Simulation summary

When ZnHfN2 (space group P3m1) is calculated with r²SCAN, the optical dielectric constant calculated with r2SCAN is 7.47. We ran r²SCAN on ScB3O6 (space group C2) and found that its optical dielectric constant calculated with r2SCAN is 2.75.